Simulation summary

RPBE//r2SCAN+rVV10 predicts that the reaction O-H* + InMe2(dmp) → O-InMe(dmp)* + CH4 (first ligand exchange; dmp = 3-dimethylaminopropyl) on hydroxylated bixbyite In2O3(111), with 3.4 bridging OH per nm² (1.78 nm² cell) (remark: not checked against measurements) has a net reaction energy including product desorption, from separated reactants to separated products of -0.54 eV, a reaction energy for the lowest-energy site found, between separated reactants and separated products of -0.32 eV, a ΔE_rxn from the separated reactants to the adsorbed products, prior to desorption of -0.40 eV and an energy of desorption of the gaseous product of -0.14 eV.
harmonic transition-state theory on RPBE//rev-vdW-DF2 predicts that the elementary step Ir(CH₂CHCH₂)(CO)₃* → Ir(CH₂CHCH)(CO)₃* + H* on CO-covered Ir(111) with 5.6 preadsorbed CO per nm² (1.61 nm² surface supercell) (remark: the barrier may be far too high, as the path may not begin at the reactant's lowest pose; may be too fast, as any rise to the separated fragments isn't counted) has a decadic logarithm of the reactive sticking coefficient at 300 °C in the absence of blocking by the layer of -12.7.
r2SCAN ΔSCF on r2SCAN+rVV10 geometries predicts that a C atom (bonded to 3 H and N; C-N 1.46 Å; one of 2 alike) of intact adsorbed Hf(NEtMe)4 on amorphous InGaZnO₄ with 6.9 OH groups/nm² (at a coverage of 0.43/nm²) (remark: not checked against measurements; one small patch, and a learned potential made the glass; the surface is metastable, as it has a lower form; at best metastable, as a reacted form is lower) has a core-level shift of C 1s, referenced to C bonded to 3 H and N in isolated Hf(NEtMe)4, mean of 4 such atoms of -0.94 eV, an initial-state contribution to the C 1s core-level binding-energy shift relative to C bonded to 3 H and N in gaseous Hf(NEtMe)4, averaged over 4 such atoms of 0.04 eV and a final-state relaxation contribution to the C 1s BE shift with respect to C bonded to 3 H and N in the gas-phase tetrakis(ethylmethylamido)hafnium molecule, averaged over 4 such atoms of -0.98 eV.
r2SCAN+rVV10 predicts that SiMe3(NMe2) adsorbed on AlN(10-10), with one NH2 on each top Al and one H on each top N (coverage 1.08 per nm², intact) has an E_def(surface) of 0.01 eV, an E_def(adsorbate) of 0.01 eV, an interaction energy (E_int) of the distorted fragments, adsorbate and surface of -0.61 eV and an E_ads,nl (nonlocal dispersion part of the adsorption energy) of -0.38 eV.
rev-vdW-DF2 predicts that the reaction ScCp3* → Sc(cyclo[CCHCHCHCH])Cp2* + H* on Al/Sc-terminated Al3Sc(111) precovered with 3.4 C2H5 per nm² (2.03 nm² surface supercell) (remark: this method missed its lab check on clean surfaces' barriers; the layer rearranges into a higher form than its reference, and a lower one may exist; the surface itself rearranges) has an activation barrier relative to the adsorbed reactant of 0.95 eV.
RPBE on r2SCAN geometries gives the recoil ejection of Br from the surface of Br-modified Al(111) (4.8 Br nm⁻² added to the bare surface) (bromine at the very top of the slab, attached through 1 Br–Al bond, recoiling perpendicularly outward, 0 K, 0.83 nm² cell) (remark: the same calculation in r2SCAN missed its lab check on differences between elements' cohesive energies) a neutral Br removal energy at frozen geometry of 3.51 eV.
binary-encounter-Bethe (BEB) theory on G0W0 levels//ωB97X-D3(BJ) gives gaseous Zr(OMe)4 (name: tetramethoxozirconium) (remark: not checked against measurements) a maximum total ionisation cross section by electron impact of 24.6 Å² and an electron impact energy at maximum σ_ion of 81 eV.
LAK on r2SCAN geometries gives an In atom (bonded to 5 O; 2.70 Å from the defect) at an O vacancy with one H 2.3 Å away (charge -1; as H on metal; the missing O was bonded to 1 In and 2 Zn; the metals nearest to the vacant site are Zn at 1.5 Å, Zn at 1.6 Å, In at 1.8 Å, In at 3.0 Å and In at 3.7 Å) in amorphous oxide of In and Zn in the atomic ratio 5:1 (remark: such values missed their lab check, which had only other elements; a learned potential made the glass; it may ionize in a larger cell; metals trap two of the electrons, and in HSE06 such forms are almost never as stable as charge +1) a quadrupole coupling constant C_Q of ¹¹⁵In of 223 MHz.
r2SCAN+rVV10 predicts that polar orthorhombic (Pca21) HfO2 with Sc on 12.5% of the cation sites and compensating vacancies on 3.12% of the O sites ((111) film at +2% biaxial strain, one quasi-random Hf28Sc4O62 cell, uniform polarization reversal with oxygen crossing the cation planes, through Pbcm) (remark: this method missed its lab check; real films switch at far lower fields) has an intrinsic Ec from the steepest slope of the path (forward) of 17.6 MV/cm and a theoretical intrinsic coercivity from the steepest slope of the polarization-reversal path, backward of 18.0 MV/cm.
RPBE//r2SCAN+rVV10 gives the reaction GaCH3(g) → GaCH3* (adsorption of a growth species) on bare InAs(001)-β2(2×4) (surface cell area 2.96 nm²) (remark: not checked against measurements) an adsorbate binding energy Eb (negative if bound) of -1.12 eV.
PBE0-D3(BJ)//ωB97X-D3(BJ) gives the gas-phase ligand exchange Al(CH3)2Cl + BBr3 → Al(CH3)BrCl + BBr2CH3 (remark: not checked against measurements) a H(products) − H(reactants) at 298 K of -105.7 kJ mol⁻¹.
r2SCAN+rVV10 predicts that the ligand transfer F* + AlCl(CH3)2 → CH3* + AlFCl(CH3), which hands CH3 to a top La atom (originally bonded to 9 F; already with 2 CH3 in place of as many F) on (0001) facet of LaF₃ (surface unit cell of 1.33 nm²) (remark: not checked against measurements; the ligand ends on another atom) has a reaction energy ΔE = E(separated products) − E(separated reactants) of 1.02 eV and a ΔE_des of the gaseous product of 2.01 eV.